Computed values

- hexagonal La2O3 (space group P-3m1), Au migration by the interstitial mechanism, path: the lowest for long-range travel within one plane, charge +1: PBEsol (remark: a rival form or path lies close; not checked against measurements) migration volume (positive if pressure raises the barrier) -5.4 Å³, slope of the migration barrier with tensile biaxial strain in the (001) plane 13 meV/%, slope of the migration barrier with tensile strain under uniaxial stress along [100] (minimum over orientations) -14 meV/%, slope of the migration barrier with tensile strain under uniaxial stress along [100] (maximum over orientations) 37 meV/%